According to HSE06 (partly with r²SCAN force constants) + T-matrix and Boltzmann transport, a cadmium substitutional on silicon (Cd_Si) in β-SiC (defect charge -2, carrier-phonon scattering not included) (remark: the same calculation in r2SCAN missed its lab check on dopants that give free carriers; the defect's scattering is probably a little low; may not be converged in the phonon mesh; from a small supercell, whose images affect the defect strongly) has a lattice thermal conductivity at 300 K for a defect concentration of 1 × 10¹⁷ cm⁻³ of 535 W/m-K, a lattice thermal conductivity κ_L (300 K, 1e18 defects/cm³) of 503 W/m-K, a phonon contribution to the thermal conductivity at 300 K with 1 × 10¹⁹ defects per cm³ of 402 W/m-K and a phononic thermal conductivity at 300 K with 1 × 10²⁰ defects per cubic centimeter of 209 W/m-K.